compound & symmetry & case & functional & result \\
\hline
Mg4NiCu (101) surface & P4/mcc, #124 & film thickness 8.0 Å & r2SCAN+rVV10 & calculated band gap 0.0 eV \\
Zr6InAl & P4/mmm & Pb substituting for In, 1 in 4 & DFT-r2SCAN & substitution energy 0.3 eV \\